{"formula": "lanthanum zirconium cobalt silicide LaZrCo₂Si₂", "sg": "P-3m1, #164", "case": "biaxially strained by -3% in the (0001) plane", "xc": "AM05", "electronic DOS in a window of about ±0.2 eV centered on the Fermi energy [states/eV per atom]": 0.926}
{"formula": "intermetallic HfCuNiAl", "sg": "F-43m, #216", "xc": "MS-PBEl", "formation energy [eV per atom]": -0.5}
{"formula": "Hf2Se2TeS", "sg": "Pm", "xc": "LDA", "electronic DOS in a window of about ±0.4 eV centered on the Fermi energy [states/eV per atom]": 0.150}
{"formula": "Cu3AsSe4", "sg": "P-43m", "xc": "r2SCAN+D4", "electronic DOS in a window of about ±0.2 eV centered on the Fermi energy [states/eV per atom]": 0.372}
{"formula": "TaHf₂Se₄Te₂", "sg": "C2/m, #12", "xc": "rev-vdW-DF2", "lowest zone-center optical phonon frequency (negative if imaginary) [cm⁻¹]": 52.60}
{"formula": "intermetallic LaNi₄Al", "sg": "Cmmm, #65", "xc": "SG4", "atomic volume [A^3/atom]": 14}
{"formula": "intermetallic LuZr₃Al₈", "sg": "P3m1, #156", "xc": "r2SCAN", "formation energy [eV per atom]": -0.6}
{"formula": "GaN (gallium(III) nitride)", "case": "(10-10) plane strained biaxially by +2%, remaining dimensions unchanged", "xc": "PBEsol", "static relative permittivity": 11, "measured": "unstrained GaN (hexagonal, P63mc): static permittivity = 9 (298 K)"}